Computed values

With DFT-HSE06, we obtain for In-on-Si substitutional defect near the amorphous SiO2/amorphous InGaZnO4 heterointerface (at a depth of 0.2 Å in amorphous SiO2 from interface 1, 4-fold coordinated by O) (remark: one site in one model; involves a charge at which the stack's own anions bond to each other; a charge may be bound only by the small cell; this method missed its lab check) a transition level above valence band of amorphous InGaZnO4 (+1/0) of 0.26 eV, a transition level below conduction band of amorphous InGaZnO4 (+1/0) of 2.36 eV, a transition level above valence band of amorphous SiO2 (+1/0) of 0.66 eV and a transition level below conduction band of amorphous SiO2 (+1/0) of 6.82 eV.
With TASK, we obtain for N on O's site near the interface of amorphous Al2O3 on amorphous InGaZnO4 (6.6 Å into the amorphous InGaZnO4 from interface 2, at a site bonded to 2 Ga + 1 In + 1 Zn) (remark: one site in one model; a metastable level in HSE06; the glass itself may hold the carrier; includes a wider rearrangement of the stack; not converged with the cell's size; its depth differs with its charge; the same calculation in HSE06 missed its lab check) a transition level above valence band of amorphous InGaZnO4 (+1/0) of 0.38 eV.